Computed values

HSE06 on r2SCAN geometries run on amorphous 1:3:2 indium-gallium-zinc oxide, O atom (bonded to 2 Ga and 1 Zn; 2.86 Å from the defect) at an O vacancy holding two H (charge +2; as one H on metal and a hydroxyl; the missing O was bonded to 1 Ga and 3 Zn; nearest metals Ga at 1.7 Å, Zn at 2.1 Å, Zn at 2.2 Å, Zn at 2.7 Å and Ga at 3.0 Å) (remark: such values missed their lab check; a learned potential made the glass; includes a lasting rearrangement of the glass) finished: C_Q(¹⁷O) = 5.87 MHz